Calculated properties

[HSE06] θ-Al2O3 (C2/m), interstitial H next to interstitial H, charge -1, spin 1/2, about C1 symmetry, nucleus: O with 3 Al at 1.77 to 1.88 Å, 2.26 Å from the atom with the most spin (remark: this charge is never the stable one): p-orbital spin population in the atom's PAW sphere = 0.030 electrons
[HSE06] monoclinic HfO2 (P21/c), Y substitutional on Hf adjacent to a Ta substitutional on Hf (Y_Hf–Ta_Hf), charge +1, spin 1/2, about C1 symmetry, nucleus: O with 2 Hf at 2.14 to 2.15 Å and 1 Y at 2.37 Å, with the most spin: p-orbital spin population in the atom's PAW sphere = 0.637 electrons